Computed values

Compound  Case  Functional  Remark  Theoretical mean energy of the second-lowest Pb p level in the gap (above the valence band edge) [eV]  Theoretical bottom of the second-lowest Pb p level in the gap (above the valence band edge) [eV]  Theoretical top of the second-lowest Pb p level in the gap (above the valence band edge) [eV]  Filling of the second-lowest Pb p level in the gap [%]  Share on Pb of the second-lowest Pb p level in the gap [%]
4H-SiC (P63mc) with a substitutional Pb concentration of 3.0×10²¹/cm³ (6.25% of C lattice sites)  periodic array of neutral dopants, site beside 4 Si (hexagonal), at the undoped r2SCAN lattice, site symmetry 3m, no spin-orbit coupling  HSE06 on r2SCAN geometries  not checked against measurements; the structure may be peculiar to so small a cell; another form is close in energy, and other methods may prefer it; the doped cell is a semimetal  3.34  3.32  3.38  0.0  39